DFT results

Sn2TiSe6 [P-31m] by rev-vdW-DF2 → density of states within about 0.4 eV of the Fermi energy 0.576 states/eV per atom
HgGaTeI [P3m1] by HSEsol → CBM effective mass 0.13 mₑ
CdCN2 [R-3m] by HSE06 → theoretical Eg^dir 3.675 eV
Fe2Co4CGe2(101) [I4/mmm], t_film = 4.1 Å by PET-OMat-S (machine-learned potential) → E_surf 1.50 J m-2